Simulation summary

formula; theory; result
Sc in place of one Al atom in the top plane of the Al/Co-terminated CoAl(110) surface; rev-vdW-DF2; "Δz of Sc from the topmost clean-surface atoms (positive outward) 0.30 Å; displacement Δr of Sc from its nominal lattice site 0.30 Å; Sc–Co NN distance 2.56 Å; Sc–Al NN distance 2.91 Å; net charge on scandium (Bader partitioning) 1.31 e; largest shift in a host atom's position 0.10 Å"
Sc_Cu defect 1.2 Å below the Cu(110) surface; rev-vdW-DF2; "Δz of Sc from the topmost clean-surface atoms (positive outward) -0.85 Å; displacement Δr of Sc from its nominal lattice site 0.31 Å; Sc–Cu NN distance 2.59 Å; net charge on scandium (Bader partitioning) 1.39 e; largest shift in a host atom's position 0.29 Å"
scandium replacing one silicon atom in the topmost atomic plane of the cobalt/silicon-terminated (100) surface of CoSi; rev-vdW-DF2; "Δz of Sc from the topmost clean-surface atoms (positive outward) 0.48 Å; displacement Δr of Sc from its nominal lattice site 0.49 Å; Sc–Co NN distance 2.55 Å; Sc–Si NN distance 2.77 Å; net charge on scandium (Bader partitioning) 1.31 e; largest shift in a host atom's position 0.13 Å"
Sc in place of one Al atom in the top plane of the Al/Ir-terminated IrAl(110) surface; rev-vdW-DF2; "Δz of Sc from the topmost clean-surface atoms (positive outward) 0.21 Å; displacement Δr of Sc from its nominal lattice site 0.21 Å; Sc–Ir NN distance 2.72 Å; Sc–Al NN distance 2.99 Å; net charge on scandium (Bader partitioning) 1.50 e; largest shift in a host atom's position 0.09 Å"